DFT results

Q: What does r2SCAN+rVV10 give for Sc2GaTe (space group P63/mmc) (substrate: Si(111))?
A: The strain at the best simple match to Si(111) is 0.6 %, the strain at the best match to Si(111) that keeps its symmetry is 0.6 %, the strain at the best simple match to Si(111) that keeps its symmetry is 0.6 % and the smallest cell that fits Si(111) within 2% is 13 Å².